DFT results

At the CCSD(T)//ωB97X-D3(BJ) level, the gas-phase dissociative ionization e⁻ + AgCl(CNMe) → AgCl + CNMe⁺ + 2 e⁻ (CNMe: methyl isocyanide) (remark: not checked against measurements) shows a thermodynamic threshold (T = 0 K) of 12.97 eV. According to ωB97X-D3(BJ), the gas-phase oxidative addition Rh(MeCp) + H2O → RhH(MeCp)(OH) has an entropy of reaction at 298 K and 1 bar of -161.9 J/(mol K) and a change in zero-point energy on reaction of 5.8 kJ/mol. At the r2SCAN ΔSCF on r2SCAN+rVV10 geometries level, a C atom (bonded to 2 H, C and S) of intact adsorbed BuSH on clean Ru(0001) (adsorbed at an areal density of 0.99/nm²) (remark: not checked against measurements; at best metastable, as a reacted form is lower) shows a core-level C 1s binding-energy shift (relative to C bonded to 2 H, C and S in gaseous BuSH, after adding the adsorbate-free surface's work function) of -1.30 eV, an initial-state part of the C 1s shift (relative to C bonded to 2 H, C and S in gaseous BuSH, after adding the adsorbate-free surface's work function) of 1.48 eV and a final-state (screening) part of the C 1s shift (relative to C bonded to 2 H, C and S in gaseous BuSH, after adding the adsorbate-free surface's work function) of -2.78 eV. At the r2SCAN on r2SCAN+rVV10 geometries level, a surface Ir atom (bonded to 9 Ir, and to Cl of the adsorbate; level with the adsorbate-free surface's top heavy atom; one of 4 alike) beside reacted InCl3 (split into Cl2In (on Ir) and Cl (on Ir)) on clean Ir(111) (adsorbed at an areal density of 0.98/nm²) (remark: other products may be lower) shows a ground-state Bader charge of Ir of 0.05 e, a Bader charge on Ir in the core-hole state, including the charge of the hole of -0.11 e and a max–min spread in initial-state Ir 4f7/2 chemical shifts among like atoms of 0.14 eV.